Calculated properties

compound, space group, system, method, remark, result
GaAlSb₂ (gallium aluminum antimonide), No. 115, "B at an interstitial site, ordered structure, atoms exchanged with the bulk elements", r²SCAN+rVV10 with HSE06 band edges, a lower state may be missing; the guest may have taken a host atom's site; not checked against measurements, formation energy for E_F in the middle of the band gap 3.53 eV; thermodynamically stable charge state at E_F = E_VBM + E_g/2 1 e
ferroelectric lithium metaniobate, No. 161, "substitutional Ba on the Li site, Δμ_i = 0 for all elements, relative to the elemental phases", r²SCAN with HSE06 band edges, not converged with the cell's size; not checked against measurements, formation energy for E_F in the middle of the band gap -0.27 eV; thermodynamically stable charge state at E_F = E_VBM + E_g/2 1 e
InAlP₂ (indium aluminum phosphide), No. 115, "substitutional As on the P site, Δμ_i = 0 for all elements, relative to the elemental phases", rev-vdW-DF2 with HSE06 band edges, not checked against measurements, formation energy for E_F in the middle of the band gap 0.18 eV; thermodynamically stable charge state at E_F = E_VBM + E_g/2 0.00 e
2H-molybdenum(IV) selenide, No. 194, "Pt at an interstitial site, Δμ_i = 0 for all elements, relative to the elemental phases", rev-vdW-DF2 with HSE06 band edges, a lower state may be missing; not checked against measurements, formation energy for E_F in the middle of the band gap 2.02 eV; thermodynamically stable charge state at E_F = E_VBM + E_g/2 0.00 e
Mg3CdTe4, P-43m, "interstitial Cu, an ordered alloy, with the pure elements as reservoirs", r²SCAN+rVV10 with HSE06 band edges, a lower state may be missing; not checked against measurements, formation energy for E_F in the middle of the band gap 1.04 eV; thermodynamically stable charge state at E_F = E_VBM + E_g/2 1 e
rhombohedral yttrium oxide fluoride, -, "substitutional Cr on the Y site, Δμ_i = 0 for all elements, relative to the elemental phases", rev-vdW-DF2 with HSE06 band edges, not checked against measurements, formation energy for E_F in the middle of the band gap 6.29 eV; thermodynamically stable charge state at E_F = E_VBM + E_g/2 1 e
Ga₇AlAs₈ (gallium aluminum arsenide), No. 216, "Mo at an interstitial site, ordered structure, atoms exchanged with the bulk elements", rev-vdW-DF2 with HSE06 band edges, a lower state may be missing; not checked against measurements, formation energy for E_F in the middle of the band gap 3.51 eV; thermodynamically stable charge state at E_F = E_VBM + E_g/2 0.00 e
α-TeO2, P41212, "Mn on Te's site, with the pure elements as reservoirs", r²SCAN with HSE06 band edges, not checked against measurements, formation energy for E_F in the middle of the band gap -1.68 eV; thermodynamically stable charge state at E_F = E_VBM + E_g/2 -1 e
indium monoantimonide, -, "substitutional Ca on the In site, Δμ_i = 0 for all elements, relative to the elemental phases", r²SCAN+rVV10 with HSE06 band edges, an unsure finite-size correction; not checked against measurements, formation energy for E_F in the middle of the band gap -0.01 eV; thermodynamically stable charge state at E_F = E_VBM + E_g/2 -1 e
ceria (CeO2), Fm-3m, "Pb on Ce's site, in the growth that favours it most, with chemical potentials relative to the elements of -1.39 eV for Pb and -8.97 eV for Ce", r²SCAN with HSE06 band edges, not checked against measurements, formation energy for E_F in the middle of the band gap 1.67 eV
Bi₃SbTe₆, No. 166, "Mg at an interstitial site, ordered structure, atoms exchanged with the bulk elements", rev-vdW-DF2 with HSE06 band edges, a lower state may be missing; not checked against measurements, formation energy for E_F in the middle of the band gap -0.83 eV; thermodynamically stable charge state at E_F = E_VBM + E_g/2 2 e
rhombohedral bismuth triselenide, -, "substitutional Ce on the Bi site, Δμ_i = 0 for all elements, relative to the elemental phases", r²SCAN+rVV10 with HSE06 band edges + a polaron self-interaction correction, not checked against measurements, formation energy for E_F in the middle of the band gap -4.08 eV; thermodynamically stable charge state at E_F = E_VBM + E_g/2 0.00 e
zinc-blende boron monophosphide, -, "Pd at an interstitial site, Δμ_i = 0 for all elements, relative to the elemental phases", HSE06 hybrid DFT, a lower state may be missing; a hybrid suits this metal reservoir poorly; not checked against measurements, formation energy for E_F in the middle of the band gap 5.35 eV; thermodynamically stable charge state at E_F = E_VBM + E_g/2 0.00 e; E_form at the VBM (q = +1) 5.18 eV; E_form at the VBM (q = 0) 5.35 eV
hafnium zirconate, No. 2, "substitutional Ba on the Hf site, ordered structure, atoms exchanged with the bulk elements", r²SCAN with HSE06 band edges, not converged with the cell's size; not checked against measurements, formation energy for E_F in the middle of the band gap 6.73 eV; thermodynamically stable charge state at E_F = E_VBM + E_g/2 -2 e
sellaite (magnesium difluoride), -, "substitutional Bi on the Mg site, Δμ_i = 0 for all elements, relative to the elemental phases", rev-vdW-DF2 with HSE06 band edges, not checked against measurements, formation energy for E_F in the middle of the band gap 5.79 eV; thermodynamically stable charge state at E_F = E_VBM + E_g/2 1 e
luzonite Ga3AlAs4, P-43m, "interstitial Co, an ordered alloy, with the pure elements as reservoirs", r²SCAN with HSE06 band edges, a lower state may be missing; not checked against measurements, formation energy for E_F in the middle of the band gap 1.84 eV; thermodynamically stable charge state at E_F = E_VBM + E_g/2 1 e
Al₈SbAs₇, No. 216, "substitutional In on the Al site, ordered alloy, 16e Wyckoff site, 4-fold As coordination, average bond length 2.48 Å, chemical potentials of the pure elements", r²SCAN with HSE06 band edges, not checked against measurements, formation energy for E_F in the middle of the band gap 0.44 eV; thermodynamically stable charge state at E_F = E_VBM + E_g/2 0.00 e
MgZnO₂ (magnesium zinc oxide), No. 26, "substitutional B on the Mg site, ordered structure, atoms exchanged with the bulk elements", HSE06 hybrid DFT, not checked against measurements, formation energy for E_F in the middle of the band gap 0.43 eV; thermodynamically stable charge state at E_F = E_VBM + E_g/2 1 e; E_form at the VBM (q = +1) -1.50 eV
YAG (Y3Al5O12), Ia-3d, "Pd on Al's site, on the 16a site with 6 O neighbours at a mean 1.92 Å, with the pure elements as reservoirs", r²SCAN with HSE06 band edges, not checked against measurements, formation energy for E_F in the middle of the band gap 8.13 eV; thermodynamically stable charge state at E_F = E_VBM + E_g/2 0.00 e
Al₄Sb₃As, No. 215, "substitutional Pb on the Al site, ordered structure, atoms exchanged with the bulk elements", HSE06 hybrid DFT, not checked against measurements, formation energy for E_F in the middle of the band gap 1.46 eV; thermodynamically stable charge state at E_F = E_VBM + E_g/2 1 e; E_form at the VBM (q = +1) 0.75 eV; E_form at the VBM (q = 0) 1.76 eV; E_form at the VBM (q = -1) 3.05 eV
Aurivillius-phase strontium bismuth tantalum oxide, No. 36, "substitutional Ce on the Sr site, Δμ_i = 0 for all elements, relative to the elemental phases", r²SCAN with HSE06 band edges, not checked against measurements, formation energy for E_F in the middle of the band gap -2.53 eV; thermodynamically stable charge state at E_F = E_VBM + E_g/2 2 e
zircon (ZrSiO₄), -, "substitutional Cu on the Zr site, Δμ_i = 0 for all elements, relative to the elemental phases", HSE06 hybrid DFT, a hybrid suits this metal reservoir poorly; not checked against measurements, formation energy for E_F in the middle of the band gap 10.11 eV; thermodynamically stable charge state at E_F = E_VBM + E_g/2 -2 e; E_form at the VBM (q = +1) 12.98 eV; E_form at the VBM (q = -1) 15.10 eV; E_form at the VBM (q = -2) 16.56 eV; E_form at the VBM (q = -3) 21.51 eV
Ge₄SeS₃, No. 2, "Cu at an interstitial site, ordered structure, atoms exchanged with the bulk elements", r²SCAN+rVV10 with HSE06 band edges, a lower state may be missing; not checked against measurements, formation energy for E_F in the middle of the band gap 0.79 eV; thermodynamically stable charge state at E_F = E_VBM + E_g/2 1 e
c-boron nitride, -, "substitutional Ba on the B site, Δμ_i = 0 for all elements, relative to the elemental phases", HSE06 hybrid DFT, not converged with the cell's size; not checked against measurements, formation energy for E_F in the middle of the band gap 19.09 eV; thermodynamically stable charge state at E_F = E_VBM + E_g/2 -1 e; E_form at the VBM (q = -1) 21.99 eV